DFT results

NaSmNiO4 (space group I4mm) was studied in PBEsol, harmonic, where its PBEsol frequency of the lowest zone-center optical mode (imaginary given as negative) equals 123 1/cm, its ω<sub>max</sub>(Γ) (PBEsol, no NAC) equals 651 1/cm, its lowest cell-doubling zone-boundary phonon frequency from PBEsol (imaginary frequencies given as negative) equals 57 1/cm, its largest imaginary phonon frequency from PBEsol (shown as negative, 0 if none) equals 0 1/cm, its upper edge of the PBEsol phonon spectrum equals 694 1/cm and its average phonon wavenumber in GGA-PBEsol equals 313 1/cm. Hf<sub>4</sub>In<sub>5</sub>Al (space group P4/m) was studied in r2SCAN meta-GGA, where its ρ<sub>calc</sub> equals 10.42 g/cc, its energy relative to competing phases equals 30 meV atom⁻¹, its cohesive energy equals 4.37 eV atom⁻¹ and its DOS(E<sub>F</sub>) equals 0.47 per eV per atom. NbO2Br (space group P21/m) was studied in HSE06+D3, where its atomic volume equals 16.8 Å3/atom. ScBr<sub>3</sub> (space group P-31m) was studied in HSE06 hybrid DFT, where its calculated direct band gap equals 4.26 eV. In the lab, ScBr3 (R-3) shows an optical gap of 3.5 eV (p to d band edge, approximate, optical absorption). BaPtSb (space group P6<sub>3</sub>/mmc) was studied in r2SCAN meta-GGA, where its electrical resistivity due to phonon scattering at 300 K along the least resistive direction equals 43.56 μΩ cm, its maximum-to-minimum directional resistivity ratio equals 19.12, its phonon-limited resistivity at 77 K from the Ziman formula (r2SCAN) equals 14.43 μΩ cm, its r2SCAN phonon-limited TCR at 300 K equals 0.34 % per K, its Drude relaxation time at 300 K (r2SCAN) equals 4.2 fs and its unscreened plasma frequency ω<sub>p</sub> from the r²SCAN functional equals 4.27 eV. Within r2SCAN meta-GGA, PbBi12O20 (space group I23) is found to have a conduction-band effective mass of 5.53 m₀. Within optB86b-vdW, Pt3Bi4Te2 (space group P31m) is found to have an atomic volume of 26.5 Å3/atom. Within r2SCAN+rVV10, NaLi<sub>3</sub>I<sub>4</sub> (space group Pmn2<sub>1</sub>) is found to have a ρ<sub>calc</sub> of 3.31 g/cc, an energy relative to competing phases of 31 meV atom⁻¹ and a cohesive energy of 2.84 eV atom⁻¹. Hf<sub>2</sub>Nb<sub>3</sub>H (space group I-4m2) was studied in PBEsol with the coupling to phonons, where its γ equals 27.59 mJ/(mol K²). BeTh2O4Se (space group Pbcm) was studied in DD-RSH-CAM with spin-orbit coupling, where its calculated bandgap energy equals 4.63 eV. Within r2SCAN meta-GGA, AsTeI (space group P3m1) is found to have an electron effective mass for density of states calculations of 1.59 m₀, a minimum directional electron effective mass of 0.47 m₀, an effective electron mass m<sub>n</sub>* in the direction of largest mass of 0.72 m₀, an interband spacing to the next-higher band at the electron band edge of 0.32 eV, a valence-band DOS effective mass of 2.76 m₀ and an effective hole mass m<sub>h</sub>* along the direction of smallest mass of 0.48 m₀. ScNi<sub>2</sub>Si<sub>3</sub> (space group I4/mmm) was studied in r2SCAN meta-GGA (remark: the magnetic order is undecided), where its maximum local moment m<sub>max</sub> equals 0.34 μB, its magnetization equals 0.05 T, its absolute spin polarisation at the Fermi level equals 4 % and its FM stabilisation energy against the most favourable competing order equals 0.0 meV per magnetic atom. Within r2SCAN's bands fitted to HSE06's (with spin-orbit coupling), KGaSbH (space group P3m1) (temperature: 300, bands: hse06, carriers: electrons, doping: 19) is found to have a band-gap energy of the bands employed, from HSE06 with spin-orbit coupling (SOC) of 1.28 eV. Within HSE06 hybrid DFT, TaNS<sub>2</sub>F<sub>6</sub> (space group R-3) is found to have an atomic volume of 19.7 Å3/atom. Within an independent-particle absorption spectrum (r2SCAN+rVV10, shifted to HSE06's gap), Zn<sub>2</sub>NCl (space group Pna2<sub>1</sub>) is found to have an optical anisotropy Δn (589 nm) of 0.045, a refractive index at 589 nm of 2.11 and a calculated optical absorption edge minus bandgap of 0.07 eV. Within r2SCAN meta-GGA, PbLuCuSe<sub>3</sub> (space group Cmcm) is found to have a hole effective mass in the heaviest direction of 2.006 m₀ and a vertical energy spacing from the valence band edge to the next band below of 0.17 eV.